Calculated properties

SiOCH model surface of methylated a-SiO$_2$ (2.8 Si-CH$_3$/nm², 1.4 OH/nm²), reaction [C4H10O3Si]H* + Ru(EtCp)2 → [C4H10O3Si]Ru(EtCp)* + EtCpH (Ru(EtCp)2 = bis(ethylcyclopentadienyl)ruthenium) at a full inhibitor layer of butyltrihydroxysilane (bound by Si(nBu)(OH)3 → SiC4H11O3* + H*; 2.8 per nm²), less one molecule per cell,, 1.45 nm² slab cell, gas phase at 10 Pa
functional: transition-state theory on optB88-vdW//r2SCAN+rVV10
remark: not checked against measurements; an unconfirmed saddle; one patch of a glass that a learned potential made; the separated products may be too high; the slab may have a lower form; with estimated vibrations
log10 of the net rate per site in s⁻¹ at 150 °C, ignoring competing reactions: -12.6
log10 of the net rate per site in s⁻¹ at 250 °C, ignoring competing reactions: -9.3
log10 of the net rate per site in s⁻¹ at 350 °C, ignoring competing reactions: -7.1

gas-phase reaction AsHCl$_2$⁻ → AsCl$_2$⁻ + H
functional: ωB97M-V//ωB97X-D3(BJ)
remark: not checked against measurements; a ground state's spin is unsure
ΔE$_{diss}$(0 K): 2.69 eV

gaseous ZrCl(OH), name: chloro(hydroxo)zirconium
functional: ωB97M-V without VV10//ωB97X-D3(BJ)
remark: not checked against measurements; a ground state's spin is unsure
mean static electronic polarisability: 13.7 Å³

Si-I, substitutional Cr dopant (Cr$_{\mathrm{Si}}$), charge 0, spin 1, about Td symmetry, nucleus: Si with 3 Si at 2.35 Å and 1 Cr at 2.44 Å, 2.44 Å from the atom with the most spin, mean of 4 alike
functional: HSE06 hybrid DFT
remark: may be spin-contaminated
site spin magnetisation (Voronoi-cell integration): -0.210 electrons
site-projected net spin of s character (PAW sphere): -0.021 electrons
p-projected spin magnetization within the atom's PAW sphere: -0.100 electrons
d-projected spin magnetization within the atom's PAW sphere: 0.006 electrons

amorphous In-Ga oxide (In:Ga = 1:2), O atom (bonded to 2 In and 1 Ga; 3.54 Å from the defect) at interstitial H (charge -1; as a hydroxyl; nearest metals In at 2.4 Å, In at 2.7 Å, In at 2.7 Å, In at 2.8 Å and In at 3.0 Å)
functional: r2SCAN meta-GGA
remark: not checked against measurements; a learned potential made the glass; it may ionize in a larger cell; metals trap two of the electrons, and in HSE06 such forms are almost never as stable as charge +1; includes a lasting rearrangement of the glass; without the cell's charged background, about 0.2 eV higher per unit of positive charge; with the core hole its sign may differ
initial-state oxygen 1s core-electron binding energy minus its mean value in the film without defects: -0.66 eV
O 1s binding energy shift in the initial-state approximation, relative to the same atom without the defect: -0.14 eV

O adatom on NH$_2$/H-terminated GaN(10$\bar{1}$0) (one NH$_2$ per top Ga, one H per top N), coverage 1.01 per nm², reacted: NOH2 (with NH2 from the surface, on Ga)
functional: rev-vdW-DF2//r2SCAN+rVV10
remark: not checked against measurements; other products may be lower
ΔE$_{ads}$, reactive, from the gas phase (exothermic < 0): -3.62 eV

an adlayer of CH3O on Si-terminated MnP-type RhSi(011) (axes b < a < c), 1.58 nm² cell
functional: rev-vdW-DF2
remark: the surface itself rearranges; may be far too high, as forms that rebuild the surface were set aside
work function at a coverage of 10.7 per nm²: 3.12 eV
mean Bader partial charge summed over each adsorbate, at 10.7 adsorbates per square nanometer: -0.79 e
work function at a coverage of 11.4 per nm²: 3.19 eV
mean Bader partial charge summed over each adsorbate, at 11.4 adsorbates per square nanometer: -0.79 e
work function at a coverage of 12.0 per nm²: 2.97 eV
mean Bader partial charge summed over each adsorbate, at 12.0 adsorbates per square nanometer: -0.79 e

clean RuAl(110) surface, S atom (in F3S; bonded to 3 F, and to Ru of the surface) of reacted SF6 (split into F3S (on Ru), 2 × F (on Al and Ru) and F (on Al)), 1.00 nm⁻² coverage
functional: RPBE ΔSCF on r2SCAN+rVV10 geometries
remark: its lab check passed, but had no case like this; other products may be lower
S 2p3/2 binding energy (referenced to the Fermi level, calibrated to one measured line): 166.89 eV